DFT results

Compound	System	Method	Generalised configuration coordinate offset ΔQ between the 0 and -1 charge states [amu^½ Å]	ΔR_max between charge states 0 and -1 [Å]
A-La₂O₃	Sc on the La site, total magnetic moment 0 μB for q = 0 and 1 μB for q = -1	DFT (r2SCAN)	2.46	0.11